Calculated properties

Calculations on the 180° domain wall on the (11-20) plane in wurtzite CdS (the armchair inversion boundary) with r²SCAN+rVV10 yield a mean bond length of Cd (inside a domain) of 2.534 Å, a mean bond length of Cd (at the wall) of 2.538 Å and a mean bond length of Cd (at the moving wall's transition state) of 2.527 Å.